Within r²SCAN, a-InGaZnO (In:Ga:Zn = 3:1:1) with one O atom replaced by F (at an O site with original In–O bond lengths of 2.06, 2.06 and 2.17 Å) (remark: a learned potential made the glass; not checked against measurements; one site in one model; one of its charges may have a lower form; in a larger cell the conduction band may take its electrons; it settled at another place or with other bonds; includes a lasting rearrangement of the glass) is found to have a (−/+) charge transition level below the CBM of -0.74 eV.
Within dielectric-dependent range-separated hybrid r2SCAN, Hf_N in free-standing monolayer h-BN (remark: the conduction band edge is a weakly bound state; a charge is only barely stable; such values missed their lab check) is found to have a (+/2+) charge transition level below the CBM of 7.63 eV.
Cl on O's site in amorphous Ga-Zn oxide (Ga:Zn = 1:5) (at an O site originally bonded to Ga at 1.80 Å, Ga at 1.82 Å, Zn at 1.96 Å) was studied in r²SCAN (remark: a learned potential made the glass; not checked against measurements; one site in one model; one of its charges may have a lower form; the ion has left its site, so it's more like an interstitial near a neutral vacancy; includes a lasting rearrangement of the glass), where its (−/+) charge transition level below the CBM equals -0.74 eV.
Within HISS, self-trapped holes (a peroxide at charge +2) in amorphous InGaZnO4 of low density (5.53 g/cm³) (on atoms within a few Å of an O site at the top of the valence band, originally bonded to Ga at 1.95 Å, Zn at 1.97 Å, Zn at 2.04 Å, Zn at 2.08 Å) (remark: a learned potential made the glass; not checked against measurements, and a related check on crystals missed; one site in one model) is found to have a (0/2+) charge transition level below the CBM of 1.75 eV and a (0/2+) charge transition level above the VBM of 1.51 eV.
Interstitial B in ferroelectric LiTaO3 (R3c) was studied in HSE06 (remark: a lower state may be missing; the host's gap is unsure; this method missed its lab check), where its (−/+) charge transition level below the CBM equals 0.34 eV.
Within r²SCAN, interstitial O in amorphous In-Zn oxide (In:Zn = 5:1) (at a site where it rests at charge 0 as a peroxide ion, with O bonded to In at 2.13 Å, In at 2.21 Å, and O bonded to In at 2.14 Å, In at 2.33 Å, In at 2.63 Å) (remark: a learned potential made the glass; not checked against measurements, and a related check on crystals missed; a single hole may be bound too weakly; one site in one model; includes a lasting rearrangement of the glass) is found to have a (−/0) charge transition level below the CBM of -0.05 eV, a (−/0) charge transition level above the VBM of 0.75 eV and a (2−/−) charge transition level above the VBM of 0.22 eV.